First-principles data

Tc replacing Hf in monoclinic hafnium oxide [P2_1/c] (charge +2, spin 1/2, about C1 symmetry, nucleus: Hf with 7 O at 2.02 to 2.27 Å, 3.32 Å from the atom with the most spin) was studied in DD-PBE0 on HSE06 geometries (remark: hardly checked against measurements for such a metal; the isotropic part lacks core polarization), where its isotropic hyperfine coupling constant of ¹⁷⁷Hf equals 8.28 MHz and its ¹⁷⁷Hf anisotropic hyperfine parameter b (A∥ = a + 2b) equals 0.74 MHz.